Calculated properties

Formula & Space group & Case & Method & Remark & E$_{vac}$ − E$_F$ [eV] \\
\hline
(100)-oriented MoAl$_4$ surface & I4/m & 9.8 Å film & r²SCAN & - & 4.65 \\
(11$\bar{2}$0)-oriented BaSrZnAl surface & R3m & 4.5 Å film & HSE12 & - & 2.54 \\
(101)-oriented SrLa$_3$Zn$_2$ surface & P4/mmm & 7.2 Å film & r²SCAN & - & 2.90 \\
(110)-oriented YScPd$_2$ surface & Fm$\bar{3}$m & 9.5 Å film & vdW-DF3-opt1 & - & 3.44 \\
Zr2AgAl & I4/mmm & (100) surface, 8.6 Å film & r²SCAN & - & 3.82 \\
(10$\bar{1}$0)-oriented TiCu$_2$ surface & P6/mmm & 7.3 Å film & r²SCAN+D3(BJ)-ATM & - & 4.84 \\
(010)-oriented LaYPd$_2$In$_4$ surface & Amm2 & 6.8 Å film & GGA-PBEsol & - & 3.89 \\
(001)-oriented Sb$_5$Se$_8$ surface & F$\bar{4}$3m & 11.7 Å film & r²SCAN & - & 4.80 \\
(001)-oriented TiCu$_4$ surface & Pnma & 12.8 Å film & vdW-DF-cx & - & 4.62 \\
(100)-oriented W$_2$Mo surface & I4/mmm & 11.0 Å film & LDA & - & 4.39 \\
(010)-oriented LaPdZn$_2$Si surface & Imm2 & 8.6 Å film & HSE & - & 3.39 \\
(100)-oriented ZrNbGa surface & P4/nmm & 5.7 Å film & r²SCAN+D3(BJ)-ATM & - & 3.63 \\
BaMgAl2Si & Imm2 & (010) surface, 9.2 Å film & GGA-PBEsol & - & 3.42 \\
ordered PtSe$_{1.5}$Te$_{0.5}$ & Pm & two-dimensional crystal, 2 layers & rVV10 & doubtful & 4.53 \\
MgLaPt4Al2 & R-3m & (11-20) surface, 6.4 Å film & r²SCAN+rVV10 & - & 4.08 \\
(101)-oriented Ru$_4$RhAl$_5$ surface & P4/m & 10.8 Å film & r²SCAN+SOC & - & 4.28 \\
SrPdAuAs$_2$ & - & (100) slab, about 9 Å thick (on the ordered crystal's own axes), with Cu for the outermost Au & GGA-PBEsol & - & 3.97 \\
(11$\bar{2}$0)-oriented Mg$_4$PtSi$_2$ surface & R$\bar{3}$m & 8.8 Å film & r²SCAN & - & 3.92 \\
In$_6$GaBi$_2$ & - & (001) slab, about 8 Å thick (on the ordered crystal's own axes), with Mg for the outermost In & HSE & - & 3.56 \\
(10$\bar{1}$1)-oriented Rh$_4$Cu surface & R$\bar{3}$m & 6.9 Å film & r²SCAN & - & 4.65 \\
(10$\bar{1}$1)-oriented Ti$_2$V$_2$W$_3$ surface & R$\bar{3}$m & 3.7 Å film & r²SCAN & - & 3.60 \\
(10$\bar{1}$0)-oriented Au$_5$CuSn$_6$ surface & P$\bar{3}$1m & 12.9 Å film & GGA-PBEsol & - & 4.46 \\
(11$\bar{2}$0)-oriented AuInBi surface & P6$_3$mc & 6.7 Å film & HSE & - & 4.43 \\
(100)-oriented CaZrIr$_2$Al surface & I$\bar{4}$m2 & 6.3 Å film & HSE & - & 3.61 \\
(11$\bar{2}$0)-oriented Ti$_4$SnBiN$_2$ surface & P$\bar{6}$m2 & 4.8 Å film & AM05 & - & 3.33 \\
(10$\bar{1}$0)-oriented Mg$_2$Ga surface & R32 & 9.2 Å film & AM05 & - & 3.03 \\
(010)-oriented Ti$_3$MoC$_4$ surface & C2/m & 7.6 Å film & HSE & - & 3.89 \\
ZrTiCu & - & (110) slab, about 9 Å thick, with Li for the outermost Cu & GGA-PBEsol & - & 3.44 \\
(11$\bar{2}$0)-oriented GdAl$_2$Si$_2$ surface & P$\bar{3}$m1 & 4.2 Å film & GGA-PBEsol & - & 3.96 \\
(110)-oriented LaY$_4$Ag surface & P4/mmm & 10.1 Å film & r²SCAN & - & 2.85 \\
Bi$_2$In$_3$SbTe$_9$ & - & neutral vacancy on the Bi sublattice in a sheet, 30-atom cell & TASK & doubtful & 4.54 \\
(11$\bar{2}$0)-oriented CoAu$_2$AgIn surface & P3m1 & 6.5 Å film & GGA-PBEsol & doubtful: the cells may differ in a second way, such as a distortion that only some of them made, so their differences needn't come from the stated change & 4.57 \\